BiSbAlS₄Cl (Cm), constrained to the BiSbAlS₄Br lattice by HSE06+D3(BJ) → theoretical smallest direct gap 2.336 eV
kesterite ZnAg₂GeSe₄ by LDA → formation energy from the elements -0.28 eV/atom